First-principles data

We ran r2SCAN+rVV10 on the reaction SiHCl2* → SiHCl* + Cl* (decomposition of an adsorbed fragment; the group's Cl moves to a surface Si atom that is bonded to its site, and its Si atom bonds to a surface Si atom that is bonded to its site) at neighbouring atoms of two dimers in one row (Si-SiHCl2 and Si-H) on clean Si(001)-(2×1) apart from the reaction site (2.36 nm² cell) (remark: the reference surface isn't in its lowest form; the reference surface relaxed to a lower form) and found that its R(Cl-Si) in the transition-state geometry, new bond is 2.13 Å, its TS distance between the two Si atoms that become bonded is 2.80 Å, its TS bond length of the Si–Cl bond that is cleaved is 2.99 Å and its lower limit of the transition-state imaginary frequency is 99 cm⁻¹.